Calculated properties

formula; space group; system; theory; remark; result
amorphous indium zinc oxide with an atomic In:Zn ratio of 1:1; -; "O atom (bonded to 2 In and 2 Zn; 3.01 Å from the defect) at interstitial H (charge -1; as H on metal; nearest metals In at 1.8 Å, Zn at 2.6 Å, In at 3.1 Å, Zn at 3.1 Å and Zn at 3.1 Å)"; r²SCAN; "not checked against measurements; a learned potential made the glass; usually not the lowest form at this charge; without the cell's charged background, about 0.2 eV higher per unit of positive charge; with the core hole its sign may differ"; "initial-state O 1s binding-energy shift (relative to its element's mean in the defect-free film) 0.14 eV; initial-state O 1s binding-energy shift (relative to the same atom without the defect) -0.30 eV"
amorphous In-Ga oxide (In:Ga = 2:1); -; "In atom (neighbours O at 2.09, 2.14, 2.17, 2.20 and 2.36 Å; H at 1.95 Å; nearest metal Ga at 3.06 Å; 1.95 Å from the defect) at an O vacancy holding one H (charge +1; as H on metal; the missing O was bonded to 4 In; nearest metals In at 2.2 Å, In at 2.2 Å, In at 2.5 Å, In at 2.6 Å and Ga at 3.6 Å)"; r²SCAN; "such values missed their lab check, which had only other elements; a learned potential made the glass"; "quadrupole coupling C_Q of ¹¹⁵In 88 MHz; field-gradient asymmetry η 0.48"
a regular Al-O bond near the interface of amorphous Al2O3 on amorphous SiO2; -; 0.1 Å into the amorphous Al2O3 from interface 2, total charge 0, reaction: Al-O + H2 → Al-H + H-O; HSE; "one path at one site in one model; the bonds that change differ from those named; more than one step, with one saddle converged; not checked against measurements"; energy of the transition state relative to the neutral site alone and H2 in the gas 2.35 eV
cubic OsAl; Pm-3m; Na diffusion via vacancies, on Al's site, paired with a vacancy of Al; optB86b-vdW on r2SCAN geometries; "the same calculation in r2SCAN missed its lab check; a lower, disordered structure isn't counted"; activation energy of diffusion at a fixed vacancy concentration 2.74 eV
A-lanthanum oxide; -; C on the O site (CO), net spin 1 μB at charge +1 and 2 μB at charge 0, in a metastable form at charge 0; DD-r2SCAN; "one charge is never the lowest (negative U); the host also self-traps holes; such values missed their lab check"; vertical emission energy if radiative (hole capture at charge 0) 3.67 eV
Cl/MoSi2(112) (tetragonal, Si termination, F precoverage 14.5 nm⁻²); -; 1.24 nm² cell; optB88-vdW//rev-vdW-DF2; "the same calculation in rev-vdW-DF2 missed its lab check on clean surfaces; the surface itself rearranges; the layer rearranges into a higher form than its reference, and a lower one may exist; the layer has a lower arrangement that the search missed; may include a further rebuilding of the surface"; "adsorption energy (negative if bound) -3.07 eV; change in adsorption energy from the clean surface (positive if weaker) 0.70 eV"
W(OH)3Br2 + H2O → W(OH)4Br + HBr (gas-phase protonolysis); -; -; PBE0-D3(BJ)//ωB97X-D3(BJ); "the same calculation in ωB97M-V missed its lab check on activation energies; strong spin-orbit coupling is left out"; transition-state enthalpy at 298 K (relative to the separated reactants, doublet path, step 1 of 2) -20.5 kJ/mol
non-crystalline In–Ga–Zn oxide with [In]:[Ga]:[Zn] = 10:1:1; -; "O atom (bonded to 3 In and 1 Zn; 3.21 Å from the defect) at interstitial H (charge -1; as a hydroxyl; nearest metals In at 2.3 Å, Zn at 2.4 Å, In at 2.5 Å, In at 2.7 Å and In at 2.9 Å)"; LAK on r2SCAN geometries; "such values missed their lab check; a learned potential made the glass; it may ionize in a larger cell; metals trap two of the electrons, and in HSE06 such forms are almost never as stable as charge +1; includes a lasting rearrangement of the glass; the sign means little, as η is near 1"; quadrupole coupling C_Q of ¹⁷O -2.84 MHz
aqueous cleavage of the Ge-O bond of GeH2(GeH3)-OH (a cluster model of germanium) by F⁻; -; 3 further explicit waters, etchant at 1 mol/L, associative path; ωB97M-V/SMD//B3LYP-D4; this method missed its lab check; electronic energy of the product complex relative to the separated reactants 25.6 kJ/mol
TiTaN2; I41/amd; silver replacing nitrogen, an ordered alloy; r²SCAN; -; "Bader charge of Ag -0.79 e; magnetic moment of Ag 0 μB; relaxation volume 16.1 Å³; shortest Ag-Ti distance 2.35 Å; shortest Ag-Ta distance 2.48 Å; shortest Ag-N distance 2.86 Å"
SiH2I2 bound to hydroxylated bixbyite-phase In2O3(111), areal density of bridging OH 3.4/nm²; -; coverage 0.56 per nm², reacted: split into SiH2 (on O) and 2 × I (on In), 2 I-Si bonds opened; RPBE-D3//r2SCAN+rVV10; "not checked against measurements; other products may be lower"; reactive adsorption energy from the gas (negative if exothermic) -2.96 eV
In vacancy in the interface region of Al2O3 on In-terminated InP(001); -; 1.2 Å into the InP from interface 1, the upper cation-terminated (001) face of InP against Al2O3, at a site bonded to 2 O + 2 P; HSE; "one site in one model; one charge is only metastable; this method missed its lab check; includes rebonding"; "vertical level above valence band of InP (charge -2 to -1) 0.41 eV; relaxation energy after the vertical transition (charge -2 to -1) 1.32 eV; mass-weighted displacement ΔQ between the charge states (-1/-2) 21.4 amu^½ Å"
ZrSSe/HfSe2 van der Waals bilayer midway between AbC AcB and AbC BaC stacking, upper ZrSSe layer with Se facing HfSe2, S facing vacuum and Zr in between; -; sites lettered from the bottom, anions in capitals, strained to a common lattice; HSE06-D3(BJ) on r2SCAN+rVV10 geometries; "not checked against measurements; sensitive to the layer spacing, which this method didn't relax"; energy relative to AbC AcB stacking 20.78 meV per unit cell
non-crystalline In–Ga–Zn oxide with [In]:[Ga]:[Zn] = 3:2:1; -; "Ga atom (bonded to 5 O; 3.67 Å from the defect) at an O vacancy (charge 0; the missing O was bonded to 2 In, 1 Ga and 1 Zn; nearest metals Zn at 1.5 Å, Ga at 1.7 Å, In at 2.2 Å, In at 2.7 Å and In at 3.2 Å)"; r²SCAN; "such values missed their lab check; a learned potential made the glass"; "quadrupole coupling C_Q of ⁷¹Ga 24.7 MHz; field-gradient asymmetry η 0.59"
a free-standing (111) film of 10 cation layers cut from polar orthorhombic (Pca21) Hf0.5Zr0.5O2; -; polar axis c, Hf and Zr in alternate planes, with 4 H2O taken up on each face and 1 × (H⁺ taken off on the positive face and H⁺ added on the negative face) per 45 Å² cell; r2SCAN+rVV10; not checked against measurements; "effective coordination number in cation layer 7 (counted from the polarization's positive face) 6.8; effective coordination number in cation layer 8 (counted from the polarization's positive face) 6.8; effective coordination number in cation layer 9 (counted from the polarization's positive face) 6.7; effective coordination number in cation layer 10 (counted from the polarization's positive face) 6.7"
aqueous conversion of [Co(C5H7NO4)(H2O)3] (octahedral, quartet, ligand bound by 1 amine N and 2 carboxyl O) to [Co(C5H7NO4)(H2O)4] (octahedral, quartet, ligand bound by 1 amine N and 1 carboxyl O); -; "balanced by liquid water; ligand, in any protonation state: L-glutamate"; LC-ωPBE-D3(BJ)/SMD//B3LYP-D4 with no outer waters; not checked against measurements; standard Gibbs energy change at 25 °C 29.7 kJ/mol
cation-codoped polar orthorhombic ZrO2 containing Mg (6.25% of cation sites) and Nb (12.5% of cation sites); -; stress-free, one quasi-random Zr26Nb4Mg2O64 cell; HSE; not checked against measurements; calculated band gap (counting any defect levels) 4.59 eV
Pt(MeCp)Me3 adsorbed on aminated monoclinic HfO2(001), with 3.8 bridging NH2 and 3.8 bridging OH per nm²; -; coverage 0.95 per nm², intact; ωB97M-V//r2SCAN+rVV10; "not checked against measurements; the surface is metastable, as it has a lower form"; adsorption energy (negative if bound) -0.79 eV
GaSb; F-43m; recoiling Ga atom, bonded to 4 Sb, 144-atom cell at 0 K, kicked along [-1 -0.72 0.65], 11° from pointing at a bonded neighbour, on a line that passes 0.5 Å from the Sb atom 2.6 Å ahead, one trajectory after a recoil of 15.7 eV; r2SCAN molecular dynamics; the pseudopotentials are a few % off in the closest collision; "distance of the struck atom from its site (at 57.52 fs) 1.11 Å; distance of the struck atom from its site (at 88.48 fs) 0.96 Å; distance of the struck atom from its site (at 134.47 fs) 0.90 Å; distance of the struck atom from its site (at 194.47 fs) 1.49 Å; distance of the struck atom from its site (at 292.17 fs) 3.10 Å; distance of the struck atom from its site (at 435.47 fs) 3.43 Å"
amorphous In-Ga-Zn oxide (In:Ga:Zn = 5:1:3); -; O atom (bonded to 1 In, 1 Ga and 1 Zn at 1.84 to 2.33 Å), defect-free, quenched sample 5; LAK on r2SCAN geometries; "such values missed their lab check; a learned potential made the glass"; quadrupole coupling C_Q of ¹⁷O 3.60 MHz
In2O3 (Ia-3) with Bi on 3.12% of the In sites (9.5×10²⁰ cm⁻³); -; periodic array of neutral dopants, site beside 6 O, at the undoped r2SCAN lattice, site symmetry -3; r²SCAN; "not checked against measurements; another form is close in energy, and other methods may prefer it"; "mean nearest-neighbor distance of Bi 2.321 Å; displacement of Bi from the lattice site 0.00 Å; mean nearest-neighbor distance of the replaced atom in the undoped host 2.183 Å; mean linear lattice strain if the cell were freed 0.301 %; linear lattice strain per dopant density 3.15 Å³; calculated change in the band gap from the dopants' lattice strain alone -0.051 eV"
AlAs(110), clean; -; "gain peak (mostly the antisymmetric C-H stretch of CH3 bonded to C; the highest in wavenumber of 3 such) in the infrared difference spectrum (after less before, reacting groups only, field normal to the surface, 20 cm-1 line width) of the step AsH2C(CH3)3(g) → AsHC(CH3)3* + H* (at two bonded surface atoms (bare Al and bare As)), 1.4 nm² cell"; r2SCAN+rVV10; "not checked against measurements; the product may have lower forms"; infrared intensity gained (per cell, as that of one line of the same height) 9.6 km/mol
the gas-phase dissociative electron attachment e⁻ + La(OH)(OiPr)2 → La(OiPr)2⁻ + OH; -; -; r2SCAN-D4//ωB97X-D3(BJ); not checked against measurements; thermochemical threshold energy at 0 K 4.45 eV
gas-phase dissociative ionization e⁻ + WHEt5 → WHEt4⁺ (rearranged) + C2H5 + 2 e⁻; -; -; ωB97M-V//ωB97X-D3(BJ); "not checked against measurements; a ground state's spin is unsure"; thermochemical threshold energy at 0 K 7.76 eV